Calculated properties

Compound, Symmetry, System, Theory, Result
Ni5Ag3, No. 69, uniaxially strained by -3.6% along [100], DFT-PBEsol, density of states within about 0.2 eV of the Fermi energy 1.399 states/eV per atom; spin polarization near the Fermi level -63.56 %; largest local spin magnetic moment μ_spin 0.462 μB; E_strained − E_unstrained 11.03 meV per atom; uniaxial normal stress (compression negative) -8.390 GPa
ordered Hf0.5Zr0.5Fe2, No. 216, at the lattice parameters of HfFe4Pd, DFT-HSE06, net magnetic moment μ 1.33 μB/atom
PdAuSb2, No. 164, at 1 GPa, DFT-PBEsol, V/N 21.5 Å3/atom
ZrTiIr, No. 74, -, DFT-PBEsol, E_f -0.78 eV atom⁻¹